DFT results

compound	space group	system	theory	remark	result
gas-phase dissociation Si(allyl)H3⁺ → Si(allyl)H2 + H⁺	-	-	ωB97M-V//ωB97X-D3(BJ)	not checked against measurements	dissociation energy at 0 K 8.60 eV
GaN	P63mc	interstitial Mg at the threading mixed (a+c) dislocation, Burgers vector 1/3⟨11-23⟩, line along [0001], glide plane (1-100), lowest core structure found, one defect per 10.4 Å of line	dielectric-dependent r2SCAN hybrid on r2SCAN geometries	the same calculation in r2SCAN missed its lab check in Si; the core shifts or is rebuilt, so it depends on the defects' spacing; may not be converged with the cell's size	binding energy to the dislocation (positive if they attract, Fermi level at mid-gap, charge 0 at the core and +2 in the bulk) 4.24 eV
the gas-phase reaction SiH2(NHtBu)2 + H2O → SiH2(NHtBu)(OH) + tBuNH2	-	-	transition-state theory on PBE0-D3(BJ)	not checked against measurements; the barrier from the reactants' complex may be much higher	log10 of the rate per molecule in s⁻¹ under 100 Pa of the co-reactant (200 °C) -5.4; log10 of the rate per molecule in s⁻¹ under 100 Pa of the co-reactant (300 °C) -4.1; log10 of the rate per molecule in s⁻¹ under 100 Pa of the co-reactant (400 °C) -3.2
fragmentation of adsorbed CH3NH into CH3 and NH adspecies on Si-terminated t-MoSi2(112)	-	-	optB88-vdW//rev-vdW-DF2	the same calculation in rev-vdW-DF2 missed its lab check	activation barrier from the adsorbed reactant 2.21 eV
a-Al2O3 with a surface OH coverage of 7.2 per nm²	-	GaCl3 adsorbed, lateral cell area 1.11 nm², under 10 Pa of gas	transition-state theory on ωB97M-V//r2SCAN+rVV10	not checked against measurements; includes a surface proton's move; one patch of a glass that a learned potential made; the slab has a lower form	log10 of the equilibrium fractional coverage by the intact molecule, ignoring reactions (250 °C) 0.0
polar o-phase (Pca21) HfO2 (001) film with 6 layers of metal ions and vacuum on both sides	-	polar axis ∥ c, biaxial strain ε = +3%, uncapped, P+ and P− faces as in the as-cut film	LDA on r2SCAN+rVV10 geometries	not checked against measurements; the film left that phase as it relaxed, and what it became depends on the search	excess energy per surface area (mean of both faces, relative to the equally strained crystal) 1.487 J/m²; energy relative to the bulk monoclinic (P21/c) phase without strain 603.7 meV per cation; vacuum level at the polarization's positive face minus that at its negative face 0.00 eV
w-AlN	-	N-on-Al antisite (N_Al), spin-polarized, total moment 1 μB at charge state +1 and 0 μB at charge state 0	r2SCAN	the carrier changes its orbital on the way; one vibration describes it poorly; such barriers missed their lab check, and real ones can be far lower	Marcus capture barrier (hole capture at charge 0) 0.07 eV
wurtzite Al0.67Sc0.33N with Be on 4.17% of the cation sites and O on 4.17% of the anion sites	-	stress-free, one quasi-random Al30Sc16Be2N46O2 cell, lowest unconstrained path found for polarization reversal in 48 formula units	LDA	not checked against measurements	switching barrier 55.2 meV per formula unit
the gas-phase ion-pair formation e⁻ + HfMeCl2 → HfMeCl⁺ + Cl⁻ + e⁻	-	-	PBE0-D3(BJ)//ωB97X-D3(BJ)	not checked against measurements	thermochemical threshold energy at 0 K 8.60 eV
the gas-phase dissociation GeCl(OH)3⁻ → GeCl(OH)2 + OH⁻	-	-	ωB97M-V//ωB97X-D3(BJ)	not checked against measurements	dissociation energy at 0 K 3.47 eV
Mo	Im-3m	in shear on (112) along [11-1], other stresses relaxed	r2SCAN	-	volume change (at 21% shear strain) 1.8 %; volume change (at 24.5% shear strain) 2.3 %
amorphous InGaZnO_x (In/Ga/Zn molar ratio 5/1/3)	-	In atom (bonded to 5 O; to 6 O without the defect; 2.34 Å from the defect) at an O vacancy (charge 0; the missing O was bonded to 4 In; nearest metals In at 1.8 Å, In at 2.2 Å, In at 2.3 Å, In at 2.5 Å and In at 3.7 Å)	r2SCAN	such values missed their lab check, which had only other elements; a learned potential made the glass	quadrupole coupling C_Q of ¹¹⁵In 290 MHz; field-gradient asymmetry η 0.48